Calculations on corundum-type In2O3 (space group R-3c) (+2.4% equibiaxial strain in (0001)) with GGA-PBE yield a unit-cell parameter a of 5.714 angstrom, a lattice parameter c of 14.43 angstrom, a calculated density of 6.779 g/cc, a mean NN distance of 2.184 angstrom, a distance from oxygen to the closest atom in its first coordination shell of 2.184 angstrom and a maximum first-shell O–neighbour separation r_max of 2.310 angstrom. Experiment gives unstrained In2O3 (corundum type, R-3c) a = 5.49, c = 14.52 Å. Experiment gives unstrained In2O3 (hexagonal, R-3c) a density of 7.311 g/cm³.
Calculations on In2AlN3 (space group P3m1) (+2% equibiaxial strain in (0001)) with AM05 yield a hole eff. mass (directional harmonic avg.) of 0.222 m_0.
With PET-OMat-S (machine-learned potential), we obtain for In3Ga2As5 (space group R3m) an average volume per atom of 27.4 A^3/atom.
With SevenNet-l3i5 (machine-learned potential), we obtain for AgAu3S8 (space group Amm2) (remark: doubtful: it includes the strain energy of another functional's geometry) a heat of formation of 0.21 eV/atom.